formula & theory & result \\
\hline
impurity atom of magnesium in the Al6Ga30N36 lattice & HSE06 multiphonon capture (equal parabolas, linear coupling) plus radiative capture & log₁₀ Cp -4.14 cm³/s \\
impurity atom of mercury in the Al8Ga28N36 lattice & VASP (PBE+U) & log₁₀ Cp -10.3 cm³/s; T_peak (DLTS) 554 K; rate coefficient for radiative electron capture 0.348 10⁻¹³ cm³/s \\
(C, Si) pair in the Al18Ga18N36 host & HSE06 multiphonon capture (equal parabolas, linear coupling) plus radiative capture & log₁₀ Cp -6.52 cm³/s \\
impurity atom of mercury in the Al12Ga24N36 lattice & HSE06 multiphonon capture (equal parabolas, linear coupling) plus radiative capture & log₁₀ Cp -11.2 cm³/s \\
impurity atom of barium in the Al4Ga26In6N36 lattice & HSE06 multiphonon capture (equal parabolas, linear coupling) plus radiative capture & log₁₀ Cp -8.58 cm³/s \\
impurity atom of antimony in the GaN lattice & HSE06 multiphonon capture (equal parabolas, linear coupling) plus radiative capture & log₁₀ Cp -12.2 cm³/s \\
Ca–O in Al16Ga18In2N36 & HSE06 multiphonon capture (equal parabolas, linear coupling) plus radiative capture & log₁₀ Cp -6.95 cm³/s \\